Calculated properties

With r2SCAN+rVV10, we obtain for Ca$_2$ZnN$_2$(001) grown on PtS(101) an interfacial work of separation of 1.22 J/m², a closest atomic contact across the interface of 2.29 Å and an interface dipole potential step ΔV of -3.03 eV.